According to r2SCAN, the (11-20) face of CoCuGa3 in P3m1 (spin polarisation off) has an E_vac − E_F of 4.77 eV.